First-principles data

Q: What does r2SCAN+rVV10 give for RbNp2Cl6 (space group P-1)?
A: The magnitude of m_s(Np) with SOC is 3.82 μ_B.

Task: estimate the r2SCAN result for PuClF2 (space group Cmcm).
Answer: magnitude of m_s(Pu) with SOC 4.35 μ_B and total spin magnetic moment with spin-orbit coupling 4.86 μB per formula unit

Q: What does r2SCAN give for IrRu7O16 (space group Immm)?
A: The magnitude of m_s(Ru) with SOC is 0.69 μ_B, the magnitude of m_s(Ir) with SOC is 0.19 μ_B and the total spin magnetic moment with spin-orbit coupling is 0.69 μB per formula unit.

Task: estimate the r2SCAN+U result for Ta2FeK3O9 (space group P-3m1).
Answer: magnitude of m_s(Fe) with SOC 4.04 μ_B and total spin magnetic moment with spin-orbit coupling 6.99 μB per formula unit

Q: What does r2SCAN give for V2NiPt5 (space group Pbam)?
A: The magnitude of m_s(V) with SOC is 1.63 μ_B, the magnitude of m_s(Ni) with SOC is 0.60 μ_B and the total spin magnetic moment with spin-orbit coupling is 2.39 μB per formula unit.

Q: What does r2SCAN+rVV10 give for KIn2PuI6 (space group R3)?
A: The magnitude of m_s(Pu) with SOC is 4.76 μ_B and the total spin magnetic moment with spin-orbit coupling is 4.87 μB per formula unit.

Task: estimate the r2SCAN result for UHf3N4 (space group R-3m).
Answer: magnitude of m_s(U) with SOC 1.46 μ_B and total spin magnetic moment with spin-orbit coupling 1.87 μB per formula unit

Q: What does r2SCAN+rVV10 give for PaCs3Se3 (space group C2/m)?
A: The magnitude of m_s(Pa) with SOC is 0.52 μ_B and the total spin magnetic moment with spin-orbit coupling is 0.98 μB per formula unit.

Task: estimate the r2SCAN+rVV10 result for RuHgCsCl6 (space group P312).
Answer: magnitude of m_s(Ru) with SOC 0.70 μ_B

Q: What does r2SCAN give for Tl2Mn2AsS6 (space group C2/m)?
A: The magnitude of m_s(Mn) with SOC is 3.54 μ_B and the total spin magnetic moment with spin-orbit coupling is 6.98 μB per formula unit.

Task: estimate the r2SCAN result for CdPtCe (space group P-62m).
Answer: magnitude of m_s(Ce) with SOC 0.95 μ_B and total spin magnetic moment with spin-orbit coupling 1.10 μB per formula unit

Q: What does r2SCAN+rVV10 give for UY3K3Se8 (space group R-3m)?
A: The magnitude of m_s(U) with SOC is 1.86 μ_B.

Q: What does r2SCAN give for IrCoMn6 (space group Amm2)?
A: The magnitude of m_s(Co) with SOC is 1.64 μ_B, the magnitude of m_s(Ir) with SOC is 0.33 μ_B and the total spin magnetic moment with spin-orbit coupling is 8.66 μB per formula unit.

Task: estimate the r2SCAN result for UCuTlS3 (space group Cmcm).
Answer: magnitude of m_s(U) with SOC 1.81 μ_B and total spin magnetic moment with spin-orbit coupling 1.89 μB per formula unit

Q: What does r2SCAN give for PaCe2Ca3P6 (space group C2/m)?
A: The magnitude of m_s(Ce) with SOC is 0.55 μ_B and the total spin magnetic moment with spin-orbit coupling is 0.97 μB per formula unit.

Task: estimate the r2SCAN result for RuScBiO6 (space group P-31c).
Answer: magnitude of m_s(Ru) with SOC 1.31 μ_B and total spin magnetic moment with spin-orbit coupling 2.18 μB per formula unit